{"formula": "TaNbRuCo3", "sg": "No. 160", "xc": "r²SCAN", "density of states within about 0.2 eV of the Fermi level [states/eV per atom]": 0.941, "spin polarisation near the Fermi level [%]": -0.27, "largest spin moment on one atom [μB]": 1.506}
{"formula": "MnSi2", "sg": "P4/mmm", "xc": "PBEsol+SOC", "density of states within about 0.2 eV of the Fermi level [states/eV per atom]": 0.611}
{"formula": "Ni3InSnS2", "sg": "No. 166", "xc": "HISS", "density of states within about 0.2 eV of the Fermi level [states/eV per atom]": 0.273}
{"formula": "HfTi4MoSi4", "sg": "No. 83", "case": "+1.2% [110] uniaxial strain", "xc": "PBEsol", "density of states within about 0.2 eV of the Fermi level [states/eV per atom]": 0.459, "energy relative to the unstrained cell [meV/atom]": 1.761, "uniaxial stress, positive in tension [GPa]": 3.232}
{"formula": "Nb2Mo5", "sg": "C2/m", "case": "-1.5% biaxial strain in the (001) plane", "xc": "r²SCAN", "density of states within about 0.2 eV of the Fermi level [states/eV per atom]": 0.495, "energy relative to the unstrained cell [meV/atom]": 10.50, "mean in-plane stress, positive in tension [GPa]": -6.940}
{"formula": "SnSb3", "sg": "No. 166", "case": "+2% [11-20] uniaxial strain", "xc": "PBEsol", "density of states within about 0.2 eV of the Fermi level [states/eV per atom]": 0.385, "energy relative to the unstrained cell [meV/atom]": 1.870, "uniaxial stress, positive in tension [GPa]": 1.014}
{"formula": "TiNbMn4", "sg": "No. 216", "xc": "LDA", "density of states within about 0.2 eV of the Fermi level [states/eV per atom]": 1.706, "spin polarisation near the Fermi level [%]": -1.33, "largest spin moment on one atom [μB]": 0.385}
{"formula": "Cr2Pt2AgAu3", "sg": "No. 69", "xc": "BEEF-vdW", "density of states within about 0.2 eV of the Fermi level [states/eV per atom]": 0.614, "spin polarisation near the Fermi level [%]": 73.25, "largest spin moment on one atom [μB]": 3.683}
{"formula": "MnP-type ruthenium monophosphide", "case": "at 4 gigapascals", "xc": "r²SCAN", "density of states within about 0.2 eV of the Fermi level [states/eV per atom]": 0.512}
{"formula": "MoFe2Pt3", "sg": "P4/mmm", "case": "-0.8% biaxial strain in the (001) plane", "xc": "r²SCAN", "density of states within about 0.2 eV of the Fermi level [states/eV per atom]": 0.532, "spin polarisation near the Fermi level [%]": -30.61, "largest spin moment on one atom [μB]": 3.348}
{"formula": "ZrMo2Se4Te2", "sg": "No. 8", "case": "+3% (010) biaxial strain, out-of-plane dimension fixed", "xc": "r2SCAN+rVV10", "density of states within about 0.2 eV of the Fermi level [states/eV per atom]": 0.452, "energy relative to the unstrained cell [meV/atom]": 11.22, "mean in-plane stress, positive in tension [GPa]": 2.389}
{"formula": "CrPd3", "sg": "No. 139", "case": "at 5 gigapascals", "xc": "r²SCAN", "density of states within about 0.2 eV of the Fermi level [states/eV per atom]": 1.195, "spin polarisation near the Fermi level [%]": 67.62, "largest spin moment on one atom [μB]": 3.463}
{"formula": "HfW3N2", "sg": "No. 99", "xc": "HSE06", "density of states within about 0.2 eV of the Fermi level [states/eV per atom]": 0.239, "shear modulus (Hill average) [GPa]": 179.3, "Young's modulus (Hill average) [GPa]": 455.0, "elastic constant C11 [GPa]": 572.2, "elastic constant C12 [GPa]": 238.0, "elastic constant C13 [GPa]": 191.2}
{"formula": "Cr2Ir", "sg": "No. 63", "case": "biaxial ε_∥ = +3%, (001) plane", "xc": "optB88-vdW", "remark": "doubtful: the average over energy may be far from the value at the Fermi level itself, and can even change the other way", "density of states within about 0.2 eV of the Fermi level [states/eV per atom]": 1.160}
{"formula": "Ba2RuCdO6", "sg": "No. 225", "xc": "vdW-DF2", "density of states within about 0.2 eV of the Fermi level [states/eV per atom]": 0.536, "spin polarisation near the Fermi level [%]": 98.68, "largest spin moment on one atom [μB]": 1.196}
{"formula": "LiMnAu4Zn2", "sg": "P4/mmm", "xc": "r²SCAN", "remark": "not the ground state", "density of states within about 0.2 eV of the Fermi level [states/eV per atom]": 0.293, "spin polarisation near the Fermi level [%]": -8.89, "largest spin moment on one atom [μB]": 4.147}
{"formula": "ScNi6Bi", "sg": "No. 123", "xc": "HSE06", "density of states within about 0.2 eV of the Fermi level [states/eV per atom]": 0.242}
{"formula": "PtRu8", "sg": "I4/mmm", "xc": "MVS", "density of states within about 0.2 eV of the Fermi level [states/eV per atom]": 1.059}
{"formula": "YAu4Ag2", "sg": "No. 139", "case": "+2% (001) biaxial strain, out-of-plane dimension fixed", "xc": "r²SCAN", "density of states within about 0.2 eV of the Fermi level [states/eV per atom]": 0.467, "energy relative to the unstrained cell [meV/atom]": 11.15, "mean in-plane stress, positive in tension [GPa]": 4.481}
{"formula": "YNiCuZn", "sg": "No. 160", "case": "+1% [11-20] uniaxial strain", "xc": "SOGGA11", "density of states within about 0.2 eV of the Fermi level [states/eV per atom]": 0.612, "mean Fermi velocity [10⁵ m/s]": 4.928, "energy relative to the unstrained cell [meV/atom]": 0.430, "uniaxial stress, positive in tension [GPa]": 0.945}
{"formula": "TiRuNi3In3", "sg": "No. 38", "xc": "LDA", "density of states within about 0.2 eV of the Fermi level [states/eV per atom]": 0.695}
{"formula": "Ti3NiS6", "sg": "No. 148", "case": "uniaxial [1-100] strain of +3%, laterally clamped", "xc": "PBEsol", "density of states within about 0.2 eV of the Fermi level [states/eV per atom]": 0.371, "energy relative to the unstrained cell [meV/atom]": 7.018, "uniaxial stress, positive in tension [GPa]": 4.823}
{"formula": "Mn2Mo3Pt2Ni3", "sg": "No. 123", "xc": "v2-sregTM", "density of states within about 0.2 eV of the Fermi level [states/eV per atom]": 0.770, "spin polarisation near the Fermi level [%]": -6.00, "largest spin moment on one atom [μB]": 3.467}
{"formula": "TiSnTaS6", "sg": "No. 156", "xc": "optB88-vdW", "density of states within about 0.2 eV of the Fermi level [states/eV per atom]": 0.293}
{"formula": "Co2S", "sg": "No. 63", "case": "shear strain of +1.5% between the [001] and [100] directions", "xc": "rev-vdW-DF2", "density of states within about 0.2 eV of the Fermi level [states/eV per atom]": 1.036, "energy relative to the unstrained cell [meV/atom]": 1.161, "shear stress [GPa]": 1.783}
{"formula": "Zr2Nb2CN3", "sg": "No. 44", "xc": "PBEsol", "density of states within about 0.2 eV of the Fermi level [states/eV per atom]": 0.493}
{"formula": "Ti3Ag2", "sg": "I4/mmm", "xc": "r²SCAN", "density of states within about 0.2 eV of the Fermi level [states/eV per atom]": 0.987}
{"formula": "Ag3Pd2Sn", "sg": "No. 5", "case": "at 7.5 gigapascals", "xc": "TM", "density of states within about 0.2 eV of the Fermi level [states/eV per atom]": 0.335}
{"formula": "Pt3TeS3Se2", "sg": "No. 156", "case": "biaxial ε_∥ = -3%, (0001) plane", "xc": "rev-vdW-DF2", "density of states within about 0.2 eV of the Fermi level [states/eV per atom]": 0.195, "energy relative to the unstrained cell [meV/atom]": 18.51, "mean in-plane stress, positive in tension [GPa]": -4.838}
{"formula": "ScZrFeGe2", "sg": "No. 12", "xc": "PBEsol", "density of states within about 0.2 eV of the Fermi level [states/eV per atom]": 0.717}
{"formula": "Ti2Fe2In", "sg": "No. 127", "xc": "PBEsol+SOC", "density of states within about 0.2 eV of the Fermi level [states/eV per atom]": 0.914, "largest spin moment on one atom [μB]": 1.714, "largest orbital moment on one atom, in size [μB]": 0.057}
{"formula": "ScFe2Ga4", "sg": "No. 139", "case": "at 8 gigapascals", "xc": "LDA", "density of states within about 0.2 eV of the Fermi level [states/eV per atom]": 0.615, "spin polarisation near the Fermi level [%]": -4.85, "largest spin moment on one atom [μB]": 1.571}